r2SCAN gives the α-Zr5Si4 (201) surface a γ_surf of 1.99 J m-2.
r2SCAN+rVV10 predicts that the (11-20) surface of Au3AsS3 in R3c has a γ_surf of 0.59 J m-2.
r2SCAN predicts that the YMgScS4 (101) surface in Imma has a γ_surf of 0.81 J m-2.
r2SCAN predicts that the BaSr2Ca2Ge2N6 (11-2) surface in C2/m has a γ_surf of 0.80 J m-2.
r2SCAN predicts that the Tc4C (0001) surface in R-3m has a γ_surf of 2.74 J m-2.
r2SCAN+rVV10 predicts that the (010) surface of Tl5SrTiNbSe8 in P21212 has a γ_surf of 0.32 J m-2.
r2SCAN gives the tetragonal scheelite BiVO4 (001) surface in I41/a a γ_surf of 0.43 J m-2.
r2SCAN gives the W2OsN (10-10) surface in P63/mmc a γ_surf of 2.97 J m-2.